Calculated properties

## wurtzite BeO, (11-20) face, film thickness 13.5 Å
PW91 results
remark: doubtful: it includes the strain energy of another functional's geometry
specific surface energy: 1.41 J/m²

## cubic nickel oxide NiO (Fm-3m), (001) face, film thickness 4.1 Å
LDA+U results
remark: not the ground state
specific surface energy: 1.18 J/m²

## orthorhombic ruthenium aluminum nitride RuAl2N3 (Pmmn), (010) face, film thickness 8.3 Å
DFT (PBE) results
remark: doubtful: it includes the strain energy of another functional's geometry
specific surface energy: 1.09 J/m²

## cubic cesium tantalum chloride Cs2TaCl6 (Fm-3m), (111) face, film thickness 12.3 Å
DFT (r2SCAN) results
remark: doubtful: it includes the strain energy of another functional's geometry
specific surface energy: 0.09 J/m²

## RuB2 (Pmmn), (100) surface, 7.1 Å film
MACE-MPA-0 (machine-learned potential) results
specific surface energy: 2.41 J/m²

## ReTe2 (Pa-3), (110) surface, 6.9 Å film
DFT (PBEsol) results
specific surface energy: 1.15 J/m²

## PbCl2-type BaCl2, (001) face, film thickness 9.4 Å
PET-MAD-S 1.6 (machine-learned potential) results
specific surface energy: 0.31 J/m²

## hexagonal intermetallic AgAl (P-6m2), (11-20) face, film thickness 8.9 Å
PET-MAD-S 1.6 (machine-learned potential) results
specific surface energy: 1.03 J/m²